tetragonal ZrAg₅ (110) (No. 123), 4.1 Å film by DFT-LDA → electron work function 4.17 eV
3R-CuAlO₂, Pd_Cu, 1 in 16 by MS1 (remark: doubtful: it includes the strain energy of another functional's geometry) → substitution energy 0.51 eV
Ga2SiSe (I-42d) by GLLB-SC → orientationally averaged effective hole mass (harmonic average) 0.218 m0
B2 ZrCo (110), 6.7 Å film by MVS (remark: not the ground state) → net spin moment 0.15 μ_B/atom